| crystal | space group | system | theory | remark | result | measured |
|---|---|---|---|---|---|---|
| Ti2CoRhCu2 | Amm2 | periodic 1/1 multilayer | GGA-PBEsol | - | enthalpy of formation -0.37 eV per atom | - |
| chalcopyrite ZnSiP2 | I-42d | - | PET-OMAD-S+D3(BJ) (machine-learned potential) | - | enthalpy of formation -0.29 eV per atom | formation enthalpy = -123.9 kJ/mol |
| SrCuGaN | P4/nmm | - | GGA-PBEsol | - | mean atomic volume 16.8 Å³ per atom | - |
| Pt2Pd2Fe3Co3 | Pmm2 | 1 + 1 superlattice | OFR2 | - | magnetization M 1.50 μB/atom | - |
| TiNb | Pmmn | - | MACE-MPA-0 (machine-learned potential) | - | enthalpy of formation 0.04 eV per atom | - |
| BaAuSn | Pnma | - | PET-MAD-S 1.6 (machine-learned potential) | - | enthalpy of formation -0.77 eV per atom | - |
| Zr4CoPt | I422 | - | GGA-PBEsol | - | D(E) averaged from about 0.4 eV below to about 0.4 eV above EF 1.254 states/eV per atom | - |
| Sr6SnSiO2 | P4/mmm | periodic 1/1 multilayer | r2SCAN+rVV10 | - | theoretical band-gap energy 0.00 eV | - |
| NbAlCo4 | F-43m | periodic 1/1 multilayer | RPA@PBEsol | doubtful: it includes the strain energy of another functional's geometry | enthalpy of formation -0.14 eV per atom | - |
| AuInGeSe2S2 | C2 | periodic 1/1 multilayer | GGA-PBEsol | - | mean atomic volume 23.6 Å³ per atom | - |
| Th2SnPbS6 | Pm | periodic 1/1 multilayer | r²SCAN | - | mh* (harmonic average over directions) 0.640 mₑ | - |
| B2 VRu | Pm-3m | - | SCAN+rVV10 | - | D(E) averaged from about 0.4 eV below to about 0.4 eV above EF 1.526 states/eV per atom | - |
| TaAlSi | Pmn21 | periodic 2/2 multilayer | PET-OMat-S (machine-learned potential) | - | Voigt–Reuss–Hill shear modulus 58.58 GPa; VRH Young's modulus 155.2 GPa; highest zone-center phonon frequency of the computed cell 384.2 cm-1; VRH Poisson's ratio 0.325; polycrystalline longitudinal sound velocity 5.183 km/s; transverse elastic wave velocity in the polycrystal 2.639 km/s | - |
| BaSrFe2Co2P4 | C222 | periodic 1/1 multilayer | MACE-MPA-0 (machine-learned potential) | - | enthalpy of formation -0.82 eV per atom | - |
| BiSeI | P63mc | - | rev-vdW-DF2 | - | elastic tensor component C44 8.94 GPa; VRH Poisson's ratio 0.272 | - |
| Ni2Au | P-3m1 | - | SevenNet-l3i5 (machine-learned potential) | - | B0 150 GPa | - |
| Cr4AlGa | P4/nmm | 2 + 2 superlattice | AM05 | - | mean atomic volume 12.1 Å³ per atom | - |
| Cd2Hg2SeTe3 | P3m1 | periodic 4/4 multilayer | r²SCAN | - | mean atomic volume 33.9 Å³ per atom | - |
| ordered Mg0.5Cd0.5At2 | I-4 | periodic 3/3 multilayer | PET-MAD-S 1.6 (machine-learned potential) | doubtful: it relaxed to a cell whose proportions differ from the given one's by over 8% | mean atomic volume 44.1 Å³ per atom | - |
| Zr6Ga2CN | Amm2 | periodic 2/2 multilayer | mTASK | - | theoretical band-gap energy 0.00 eV | - |
| orthorhombic HgO | - | - | rev-vdW-DF2 | - | median of the optical transition energies 4.935 eV | - |
| Bi4TeSeS | R3m | periodic 1/1 multilayer | LDA | - | mean atomic volume 29.6 Å³ per atom | - |
| PdAg4 | Immm | - | PET-OMAD-S (machine-learned potential) | - | enthalpy of formation -0.03 eV per atom | - |
| CsRbHfF4Br2 | Cm | periodic 1/1 multilayer | PET-MAD-S 1.6+D3(BJ) (machine-learned potential) | doubtful: it relaxed to a cell whose proportions differ from the given one's by over 8% | B0 17 GPa | - |
| LiBS2 | I-42d | - | r2SCAN+D4 | - | enthalpy of formation -0.99 eV per atom | - |
| Sr4AgAuO4F2 | C2/m | - | HSE06 | - | average distance from Sr to its 3 nearest neighbors 2.368 Å | - |
| ScHBr2 | P63/mmc | - | PET-OMAD-S+D3(BJ) (machine-learned potential) | - | enthalpy of formation -1.64 eV per atom | - |
| Ti4Mn3Rh | P4/mmm | - | r²SCAN | - | D(E) averaged from about 0.4 eV below to about 0.4 eV above EF 0.858 states/eV per atom | - |
| Sr2Ag2Bi2Se3S3 | P-1 | 2 + 2 superlattice | HSE06 | - | enthalpy of formation -0.92 eV per atom | - |
| L12 TiPt3 | Pm-3m | - | OFR2 | doubtful: it includes the strain energy of another functional's geometry | enthalpy of formation -0.89 eV per atom | - |
| CsKRuI6 | R-3m | periodic 2/2 multilayer | PBEsol+DMFT | - | largest long-lived d-shell local moment in the paramagnetic state 1.761 μB; largest instantaneous d-shell magnetic moment 2.142 μB | - |
| Cu2AlGaO4 | P-6m2 | periodic 2/2 multilayer | MACE-MPA-0 (machine-learned potential) | - | Voigt–Reuss–Hill shear modulus 63.99 GPa; VRH Young's modulus 168.2 GPa; VRH Poisson's ratio 0.314; polycrystalline longitudinal sound velocity 6.552 km/s; transverse elastic wave velocity in the polycrystal 3.411 km/s; θD from the mean sound velocity 513.1 K | - |